Computed values

Within r²SCAN+rVV10, CsSmS2 (P63/mmc) is found to have a bulk modulus K of 46 GPa.
Within r²SCAN, CaCoGe (P4/nmm) is found to have a bulk modulus K of 65 GPa.
Within r²SCAN, La4Sc4PS10Cl (P1) is found to have a bulk modulus K of 74 GPa.
Within r²SCAN, RePt3 (R-3m) is found to have a bulk modulus K of 292 GPa.
Within r²SCAN+U, NiTeO3 (Pnma) is found to have a bulk modulus K of 114 GPa.
Within r²SCAN+rVV10, La3ReO6Cl3 (P63/m) is found to have a bulk modulus K of 105 GPa.
Within r²SCAN+U+rVV10, Mn(H2PO4)2 (C2/c) is found to have a bulk modulus K of 42 GPa.
Ba4Sr4Y4Al3SiO17N2F (Cm) was studied in r²SCAN, where its bulk modulus K equals 112 GPa.
HfTa2AlB4 (P63/mmc) was studied in r²SCAN, where its bulk modulus K equals 229 GPa.
Sr3Al2Si3O12 (Ia-3d) was studied in r²SCAN, where its bulk modulus K equals 163 GPa.
Within PBEsol, Fe8Co16Sn7B (Fm-3m) is found to have a bulk modulus K of 189 GPa.
Ba4BiSe3 (Pm-3m) was studied in r²SCAN+rVV10, where its bulk modulus K equals 35 GPa.
Within r²SCAN, Rh5Cd2SiB2 (P4/mbm) is found to have a bulk modulus K of 225 GPa.
MoMnP (P-62m) was studied in r²SCAN, where its bulk modulus K equals 198 GPa.
KBeSb (P4/nmm) was studied in r²SCAN+rVV10, where its bulk modulus K equals 30 GPa.
Within r²SCAN, CuHfTe2 (P3m1) is found to have a bulk modulus K of 71 GPa.
LiVMoO6 (C2/m) was studied in r²SCAN+rVV10, where its bulk modulus K equals 52 GPa.
Within r²SCAN, Sc5As2S (Pnma) is found to have a bulk modulus K of 95 GPa.
Within r²SCAN, Na2PtCuAl4Si2 (I4/mmm) is found to have a bulk modulus K of 62 GPa.
Within r²SCAN, Ti10Mo6N15 (P4/mmm) is found to have a bulk modulus K of 310 GPa.
Within r²SCAN, Ba3HfO5 (P4/mmm) is found to have a bulk modulus K of 106 GPa.
As measured, BiVO4 (C2/c) has a bulk modulus of 150 GPa. tetragonal scheelite BiVO4 was studied in r²SCAN, where its bulk modulus K equals 139 GPa.
Within r²SCAN, Dy2O2S (P-3m1) is found to have a bulk modulus K of 132 GPa.
Ba2Zn2As2O (P-4m2) was studied in r²SCAN+rVV10, where its bulk modulus K equals 57 GPa.
Within r²SCAN, β-MoGe2 (I4/mmm) is found to have a bulk modulus K of 177 GPa.
Within r²SCAN, Ag5Ga6O12 (Pmmn) is found to have a bulk modulus K of 139 GPa.
Within r²SCAN+rVV10, Mg9Zn2As4Te5 (I-4m2) is found to have a bulk modulus K of 46 GPa.
Ti4Ru7As6 (Im-3m) was studied in r²SCAN, where its bulk modulus K equals 209 GPa.
Within r²SCAN, Zr2Cu2As3 (P63/mmc) is found to have a bulk modulus K of 121 GPa.
Within r²SCAN, TaGa3 (P6/mmm) is found to have a bulk modulus K of 140 GPa.
BaZrGe3O9 (P-6c2) was studied in r²SCAN, where its bulk modulus K equals 96 GPa.
BaCu2O(AsO4) (P212121) was studied in r²SCAN, where its bulk modulus K equals 66 GPa.